{"compound": "one Rh atom on suspended single-layer 1H-WS2 with a vacancy cluster of one W plus three nearest-neighbour S atoms, cut from the top face", "method": "rev-vdW-DF2 on r²SCAN+rVV10 geometries", "remark": "not checked against measurements; leaving the opening costs more", "energy barrier for penetration through the sheet from above, measured from the landing site [eV]": 1.02, "penetration barrier from below, relative to the landing site [eV]": 1.02}